[r2SCAN] Mg2GaTaN4 [Pmn21]: Mg-site Vzz = -0.83 ×10²¹ V/m², EFG asymmetry (Mg) = 0.53, magnitude of CQ(Mg) = 3.98 MHz, position of the highest-frequency peak in the magnesium NQR spectrum = 1.14 MHz, Ga-site Vzz = -1.65 ×10²¹ V/m², EFG asymmetry (Ga) = 0.66
[r2SCAN] Cs2CO3 [P2_1/c, monoclinic]: distance to the convex hull = 0.0 meV per atom, cohesive energy per atom = 4.80 eV/atom, ρ_calc = 4.26 g/cc [measured: density 4.24 g/cm³ (monoclinic, 298 K)]
[r2SCAN+rVV10] C9H13ClCuN2O3 [P2_1, monoclinic]: formation enthalpy = -0.3 eV/atom
[r2SCAN] Ba3HfF10 [Cmcm, orthorhombic]: linear pressure coefficient of Eg = 17.9 meV/GPa, calculated dE_g/d ln V = -1.18 eV, B = 65.6 GPa
[r2SCAN] PtSbS [Pca21]: unscreened plasma energy of the conduction electrons = 2.33 eV, lowest unscreened intraband plasma energy over electric-field directions = 1.67 eV, energy of the lowest plasmon mode = 18.39 eV, solar absorptance of an opaque sample = 54 %, T_vis of a 10 nm film = 32 %, hyperbolic spectral bandwidth Δ(ħω) = 0.16 eV
[r2SCAN] Mn2Pd3 [I4/mmm, tetragonal]: imaginary part of the interband dielectric function at 0.5 eV = 26, imaginary part of the interband dielectric function at 0.75 eV = 31, imaginary part of the interband dielectric function at 1 eV = 26, imaginary part of the interband dielectric function at 1.25 eV = 34, imaginary part of the interband dielectric function at 1.5 eV = 35, imaginary part of the interband dielectric function at 2 eV = 31
[r2SCAN] Y4Ag2GaAl [R-3m]: bulk modulus B0 = 71 GPa
[r2SCAN] EuAgSeF [P4/nmm, tetragonal]: Ag 4d orbital occupancy per atom = 9.8, EF-referenced center of mass of the occupied Ag 4d partial DOS = -5.46 eV, Eu 5d orbital occupancy per atom = 0.9, EF-referenced center of mass of the occupied Eu 5d partial DOS = -5.47 eV, Eu 4f orbital occupancy per atom = 6.7, EF-referenced center of mass of the occupied Eu 4f partial DOS = -0.12 eV
[r2SCAN] Y2MnPt3Al4 [P-4m2, tetragonal]: Al 3p orbital occupancy per atom = 2.3, EF-referenced center of mass of the occupied Al 3p partial DOS = -3.23 eV
[r2SCAN] WMoRuRh [Pmmm, orthorhombic]: W-site Vzz = 2.44 ×10²¹ V/m², EFG asymmetry (W) = 0.85, Mo-site Vzz = 2.26 ×10²¹ V/m², EFG asymmetry (Mo) = 0.27, magnitude of CQ(Mo) = 1.20 MHz, position of the highest-frequency peak in the molybdenum NQR spectrum = 0.355 MHz
[r2SCAN] Co6Si2B [P-62m, hexagonal]: bulk modulus B0 = 230 GPa
[r2SCAN] Ta2MnRh [P4/mmm, tetragonal]: average QTAIM charge of Ta = 0.65 e, average QTAIM charge of Mn = -0.17 e, average QTAIM charge of Rh = -1.12 e